InGaSe2, Pb substituting for In in a sheet, 1 in 8; GGA-PBEsol; total spin magnetic moment of the cell 1 μ_B; largest atomic spin magnetic moment 0.130 μ_B
ordered K$_{0.2}$Na$_{0.8}$Cl in #12, neutral Na$_{i}$ defect, calculated in a cell of 30 atoms; r2SCAN meta-GGA (remark: doubtful: the moment doesn't fit the electron count, so bands are partly filled on this k-mesh); total spin magnetic moment of the cell 0.557 μ_B; largest atomic spin magnetic moment 0.018 μ_B
ordered In$_{0.75}$Ga$_{0.25}$Te$_{0.5}$Se$_{0.5}$ in #156, Bi$_{Te}$ defect (site 1 of 2), 1-in-8 replacement; DFT-LDA (remark: doubtful: the moment doesn't fit the electron count, so bands are partly filled on this k-mesh); total spin magnetic moment of the cell 0.549 μ_B; largest atomic spin magnetic moment 0.103 μ_B
Pb2ZrTiO6 in Pm, P substituting for O (next to 1 Zr), 1 in 18; GGA-PBE; total spin magnetic moment of the cell 1 μ_B; largest atomic spin magnetic moment 0.280 μ_B
CrCo$_3$Si$_4$ in #146, neutral V$_{Co}$ defect, calculated in a cell of 32 atoms; GGA-PBEsol (remark: doubtful); total spin magnetic moment of the cell 2.342 μ_B
ilmenite-type CdTiO$_3$, N$_{O}$ defect, N doping level: 8.33%; PBEsol+U; total spin magnetic moment of the cell 1 μ_B; largest atomic spin magnetic moment 0.632 μ_B
ordered In$_{0.5}$Ga$_{0.5}$Se$_{0.5}$Te$_{0.5}$ in #160, N$_{Se}$ defect, biaxially strained by +1% in the ordered crystal's own (0001) plane, 1 out of 7; PBE+D3(BJ) (remark: doubtful); total spin magnetic moment of the cell 0.149 μ_B; largest atomic spin magnetic moment 0.015 μ_B
Zn4Se3Te in P3m1, Cl substituting for Se (site 1 of 3), 16.7% Cl; RPBE (remark: doubtful); total spin magnetic moment of the cell 0.224 μ_B; largest atomic spin magnetic moment 0.076 μ_B